CuGa₃Y₂Zn₄ (P-4m2, tetragonal), under biaxial strain of +1% in the (100) plane by GGA-PBEsol => density of states within about 0.2 eV of the Fermi level 0.357 states/eV per atom, energy relative to the unstrained cell 1.898 meV/atom, mean in-plane stress, positive in tension 1.630 GPa